crystal	space group	method	result
Mg16Al12Si	Cm	DFT (r2SCAN)	average atomic basin volume of magnesium from Bader analysis 8.1 Å³; average atomic basin volume of aluminum from Bader analysis 33.3 Å³; average atomic basin volume of silicon from Bader analysis 36.6 Å³
Ba4LaTa3O12	Im-3m	DFT (r2SCAN)	average atomic basin volume of barium from Bader analysis 22.9 Å³; average atomic basin volume of lanthanum from Bader analysis 16.4 Å³; average atomic basin volume of tantalum from Bader analysis 9.9 Å³; average atomic basin volume of oxygen from Bader analysis 13.6 Å³
K4NaZn3F12	Im-3m	DFT (r2SCAN)	average atomic basin volume of potassium from Bader analysis 18.1 Å³; average atomic basin volume of sodium from Bader analysis 7.2 Å³; average atomic basin volume of zinc from Bader analysis 7.9 Å³; average atomic basin volume of fluorine from Bader analysis 14.0 Å³
Hf2Se3	Cc	DFT (r2SCAN)	average atomic basin volume of hafnium from Bader analysis 13.9 Å³; average atomic basin volume of selenium from Bader analysis 28.4 Å³
RbAg2F3	Pmmn	DFT (r2SCAN)	average atomic basin volume of rubidium from Bader analysis 23.1 Å³; average atomic basin volume of silver from Bader analysis 19.6 Å³; average atomic basin volume of fluorine from Bader analysis 13.7 Å³
Fe3NiRh6	P2_1/m	DFT (r2SCAN)	average atomic basin volume of iron from Bader analysis 10.2 Å³; average atomic basin volume of nickel from Bader analysis 10.7 Å³; average atomic basin volume of rhodium from Bader analysis 15.1 Å³
VRhPdZn	P4mm	DFT (r2SCAN)	average atomic basin volume of vanadium from Bader analysis 9.9 Å³; average atomic basin volume of rhodium from Bader analysis 16.8 Å³; average atomic basin volume of palladium from Bader analysis 17.4 Å³; average atomic basin volume of zinc from Bader analysis 11.3 Å³
BaAuVTe3	P2_1/m	r2SCAN+rVV10	average atomic basin volume of barium from Bader analysis 27.8 Å³; average atomic basin volume of gold from Bader analysis 22.9 Å³; average atomic basin volume of vanadium from Bader analysis 13.0 Å³; average atomic basin volume of tellurium from Bader analysis 37.9 Å³
Y8SiP3Te4	R-3m	r2SCAN+rVV10	average atomic basin volume of yttrium from Bader analysis 16.1 Å³; average atomic basin volume of silicon from Bader analysis 34.1 Å³; average atomic basin volume of phosphorus from Bader analysis 32.0 Å³; average atomic basin volume of tellurium from Bader analysis 39.4 Å³
RbK2LiCl4	Cmcm	r2SCAN+rVV10	average atomic basin volume of rubidium from Bader analysis 30.1 Å³; average atomic basin volume of potassium from Bader analysis 20.5 Å³; average atomic basin volume of lithium from Bader analysis 3.7 Å³; average atomic basin volume of chlorine from Bader analysis 39.0 Å³
Mg12Pd6Ga	R-3	DFT (r2SCAN)	average atomic basin volume of magnesium from Bader analysis 7.6 Å³; average atomic basin volume of palladium from Bader analysis 37.1 Å³; average atomic basin volume of gallium from Bader analysis 27.1 Å³
K3AgCu2Br8	P-3m1	r2SCAN+U+rVV10	average atomic basin volume of potassium from Bader analysis 23.4 Å³; average atomic basin volume of silver from Bader analysis 17.0 Å³; average atomic basin volume of copper from Bader analysis 14.8 Å³; average atomic basin volume of bromine from Bader analysis 38.1 Å³
Ti2Te	Pnnm	DFT (r2SCAN)	average atomic basin volume of titanium from Bader analysis 14.2 Å³; average atomic basin volume of tellurium from Bader analysis 29.4 Å³
TlCuPdF5	Imma	r2SCAN+U	average atomic basin volume of thallium from Bader analysis 30.1 Å³; average atomic basin volume of copper from Bader analysis 8.7 Å³; average atomic basin volume of palladium from Bader analysis 16.8 Å³; average atomic basin volume of fluorine from Bader analysis 13.6 Å³
CuCoAlSe4	P4_122	DFT (r2SCAN)	average atomic basin volume of copper from Bader analysis 14.8 Å³; average atomic basin volume of cobalt from Bader analysis 10.4 Å³; average atomic basin volume of aluminum from Bader analysis 5.4 Å³; average atomic basin volume of selenium from Bader analysis 25.6 Å³
Hf2ZnSb	P2_1/m	DFT (r2SCAN)	average atomic basin volume of hafnium from Bader analysis 16.6 Å³; average atomic basin volume of zinc from Bader analysis 18.9 Å³; average atomic basin volume of antimony from Bader analysis 27.9 Å³
NH4Ga(NH3)F4	C2/m	r2SCAN+rVV10	average atomic basin volume of gallium from Bader analysis 6.7 Å³; average atomic basin volume of nitrogen from Bader analysis 13.6 Å³; average atomic basin volume of hydrogen from Bader analysis 2.7 Å³; average atomic basin volume of fluorine from Bader analysis 14.2 Å³
NaCd2MoF8	Cmmm	r2SCAN+U	average atomic basin volume of sodium from Bader analysis 8.3 Å³; average atomic basin volume of cadmium from Bader analysis 14.7 Å³; average atomic basin volume of molybdenum from Bader analysis 13.0 Å³; average atomic basin volume of fluorine from Bader analysis 15.7 Å³
Ba2Mg6PdGa	R-3m	DFT (r2SCAN)	average atomic basin volume of barium from Bader analysis 34.1 Å³; average atomic basin volume of magnesium from Bader analysis 14.2 Å³; average atomic basin volume of palladium from Bader analysis 64.8 Å³; average atomic basin volume of gallium from Bader analysis 63.9 Å³
Ti13Co8Al9	R3m	DFT (r2SCAN)	average atomic basin volume of titanium from Bader analysis 11.1 Å³; average atomic basin volume of cobalt from Bader analysis 23.5 Å³; average atomic basin volume of aluminum from Bader analysis 10.1 Å³
CaAl12O19	P63mc	DFT (r2SCAN)	average atomic basin volume of calcium from Bader analysis 12.4 Å³; average atomic basin volume of aluminum from Bader analysis 3.2 Å³; average atomic basin volume of oxygen from Bader analysis 12.7 Å³
Ba5Mg4Ga	P4/mmm	DFT (r2SCAN)	average atomic basin volume of barium from Bader analysis 35.1 Å³; average atomic basin volume of magnesium from Bader analysis 45.7 Å³; average atomic basin volume of gallium from Bader analysis 42.5 Å³
La6Sb5Se	C2/m	r2SCAN+rVV10	average atomic basin volume of lanthanum from Bader analysis 24.3 Å³; average atomic basin volume of antimony from Bader analysis 44.3 Å³; average atomic basin volume of selenium from Bader analysis 36.8 Å³
CaMgCdCl6	P-31c	r2SCAN+rVV10	average atomic basin volume of calcium from Bader analysis 13.4 Å³; average atomic basin volume of magnesium from Bader analysis 5.5 Å³; average atomic basin volume of cadmium from Bader analysis 15.6 Å³; average atomic basin volume of chlorine from Bader analysis 30.6 Å³